DFT results

optB86b-vdW+SOC run on monoclinic HfMnFe₆Al₄ (space group C2/m) (remark: doubtful: it includes the strain energy of another functional's geometry) finished: energy relative to the composition-weighted average of MnFe₃Al₂ and HfFe₃Al₂ in their Cmmm forms = 19.15 meV per atom